Calculated properties

## amorphous In20Se46S20Te14
r²SCAN+rVV10 results
remark: a learned potential made the glass
density: 4.828 g/cc
Young modulus: 23.903 GPa
CN_avg: 2.940
mean nearest-neighbour bond distance: 2.589 Å
energy of formation ΔE_f: -0.230 eV atom⁻¹

## amorphous Zn50In40Sn10 oxide
r²SCAN+rVV10 results
remark: a learned potential made the glass
mean Born charge of In: 3.22 e
mean Born charge of O: -2.11 e
mean Born charge of Sn: 3.93 e
mean Born charge of Zn: 2.12 e

## amorphous Al₀.₄O₀.₆, Hf_Al defect
HSE06 hybrid DFT results
remark: this method failed its lab check; a learned potential made the glass
σ of ε(+1/0) − E_VBM over sites: 0.30 eV
σ of ε(0/-1) − E_VBM over sites: 0.55 eV
σ of ε(+1/-1) − E_VBM over sites: 0.34 eV

## amorphous Y₂O₃-ZnO-SiO₂ (32.1 mol% SiO₂ and 23.5 mol% Y₂O₃, balance ZnO)
r²SCAN+rVV10 results
remark: a learned potential made the glass
density: 4.560 g/cc
Young modulus: 95.084 GPa
average number of nearest neighbors per cation: 5.012
mean nearest-neighbour bond distance: 2.072 Å
energy of formation ΔE_f: -2.931 eV atom⁻¹